DFT results

OH-terminated amorphous SiO₂ (4.1 OH nm⁻²), reaction GeH4 → GeH3* + H* (with the H going to the surface's O, opening one of the surface's Si-O bonds), A = 1.45 nm², P = 10 Pa by transition-state theory on optB88-vdW//r2SCAN+rVV10 (remark: r2SCAN+rVV10 missed its lab check on sticking probabilities; one patch of a glass that a learned potential made; the reference surface relaxed to a lower form; the slab has a lower form; with estimated vibrations) -> log10 of the surface reaction rate constant relative to the adsorbed state, k in s⁻¹, T = 250 °C -11.5
polar o-phase (Pca21) HfO₂ (111) film with 2 layers of metal ions and vacuum on both sides, c as the polar axis, uptake of 4 H₂O per surface plus transfer of 1 H⁺ from the positive to the negative surface, cell area 45 Å² by r2SCAN+rVV10 (remark: not checked against measurements; some molecules are loosely bound and turn easily; sensitive to the arrangement of H; the k-mesh can miss a band edge) -> ionisation energy E_I on the P+ side 6.18 eV, ionisation energy I of the surface with negative bound charge 5.16 eV
BP (F4̄3m, no. 216), Ge substituting for B at the (111) coherent twin boundary, rotation twin, charge state +1, relative to the same bulk site on the lower-energy side of the polar boundary by PBEsol on rescaled r2SCAN geometries (VASP) (remark: not checked against measurements; uncertain by about 0.005 eV from the potential step across the fault) -> site energy at 1.0 Å from the fault center toward the anion face (hexagonal stacking) -0.083 eV, relative energy of the site with local cubic stacking 1.6 Å from the fault midplane on the cation-face side 0.015 eV
amorphous Ga₂O₃ (a-Ga₂O₃), Ga atom (neighbours O at 1.84, 1.84, 1.86 and 1.90 Å; nearest metal Ga at 3.16 Å; 4.13 Å from the defect) at an O vacancy (charge +1; the missing O was bonded to 4 Ga; nearest metals Ga at 1.7 Å, Ga at 2.1 Å, Ga at 2.2 Å, Ga at 2.3 Å and Ga at 3.3 Å) by HSE06 on r2SCAN geometries (remark: a learned potential made the glass; this form is never the stable one in HSE06) -> atomic s spin population ρ_s in the PAW sphere 0.005 electrons, n_p↑ − n_p↓ within the atomic PAW sphere 0.005 electrons, local d spin magnetization in the PAW sphere 0.001 electrons